orthorhombic SrHfO3 (strontium hafnate) (Imma), under biaxial strain of +3% in the (001) plane, other dimensions fixed
functional: SCAN
calculated energy band gap: 4.26 eV
measured: unstrained SrHfO3 (cubic perovskite, Pm-3m): band gap = 6.1 eV

rhombohedral BaCs4Br6 (R-3c)
functional: GGA-PBE
unit-cell parameter a: 14.30 angstrom
unit-cell edge length c: 17.75 angstrom
density: 3.639 g/cm3
average nearest-neighbor distance ⟨dNN⟩: 3.396 angstrom
shortest bond length from Cs to its first coordination sphere: 3.654 angstrom
longest Cs bond length in the first coordination shell: 4.047 angstrom